* TiNbSi (P3m1): PET-MAD-S 1.6 (machine-learned potential) single-crystal elastic constant C11 166.2 GPa, single-crystal elastic constant C12 101.3 GPa, single-crystal elastic constant C13 111.5 GPa, single-crystal elastic constant C33 212.2 GPa, single-crystal elastic constant C44 59.88 GPa
* Heusler ZrCu2Al (Fm-3m): EAM (force field) single-crystal elastic constant C11 86.94 GPa, single-crystal elastic constant C12 97.86 GPa, single-crystal elastic constant C44 45.05 GPa
* VTaCN (P-6m2): SevenNet-0 (machine-learned potential) single-crystal elastic constant C11 250.2 GPa, single-crystal elastic constant C12 251.8 GPa, single-crystal elastic constant C13 160.3 GPa, single-crystal elastic constant C33 567.6 GPa, single-crystal elastic constant C44 73.77 GPa
* rhombohedral sodium azide: PET-OMAD-S (machine-learned potential) single-crystal elastic constant C11 30.89 GPa, single-crystal elastic constant C12 11.40 GPa, single-crystal elastic constant C13 20.38 GPa, single-crystal elastic constant C33 88.29 GPa, single-crystal elastic constant C44 -3.42 GPa
* WTaAl2 (P4/mmm): GGA-PBEsol (remark: doubtful: the cell is unstable against strain in DFT) single-crystal elastic constant C11 378.3 GPa, single-crystal elastic constant C12 62.63 GPa, single-crystal elastic constant C13 130.7 GPa, single-crystal elastic constant C33 257.5 GPa, single-crystal elastic constant C44 108.0 GPa
* RhPtTi2 (P4/mmm): GGA-PBEsol (remark: doubtful: the cell is unstable against strain in DFT) single-crystal elastic constant C11 207.1 GPa, single-crystal elastic constant C12 264.0 GPa, single-crystal elastic constant C13 141.8 GPa, single-crystal elastic constant C33 350.6 GPa, single-crystal elastic constant C44 61.42 GPa
* TiRu3Nb2 (P-3m1): MACE-MPA-0 (machine-learned potential) single-crystal elastic constant C11 239.7 GPa, single-crystal elastic constant C12 180.5 GPa, single-crystal elastic constant C13 163.2 GPa, single-crystal elastic constant C33 258.8 GPa, single-crystal elastic constant C44 19.46 GPa
* β-PdCu: SevenNet-0 (machine-learned potential) single-crystal elastic constant C11 156.9 GPa, single-crystal elastic constant C12 159.2 GPa, single-crystal elastic constant C44 77.89 GPa